## Cs3TlCl4 [I4/mmm]
HSE06 results
theoretical energy gap: 4.97 eV

## Au3CaCu2 [P6/mmm]
r2SCAN results
average volume per atom: 18.4 Å³ per atom

## ordered Mg0.5Cd0.25Hg0.25S0.25Se0.75 [Amm2]
MACE-MPA-0 (machine-learned potential) results
average volume per atom: 27.9 Å³ per atom

## Al5Bi3Se3 [Pmm2]
PBEsol+D3(BJ) results
average volume per atom: 28.2 Å³ per atom

## ordered Sr0.5Ca0.5O2 [P2/c]
HSEsol results
theoretical energy gap: 5.24 eV

## orthorhombic-II hafnium oxide, biaxially strained by +1.2% in the (001) plane
MS-B86bl results
theoretical energy gap: 3.73 eV
measured: unstrained HfO2 (phase not stated): band gap 5.9 eV

## CuPbSc [F-43m], constrained to the ScAuPb lattice
PET-MAD-S 1.6 (machine-learned potential) results
min. optical phonon freq. at Γ (imag. as negative): 123.3 cm⁻¹

## ordered Si1.5Ge1.5N4 [R-3m]
PET-MAD-S 1.6 (machine-learned potential) results
average volume per atom: 9.0 Å³ per atom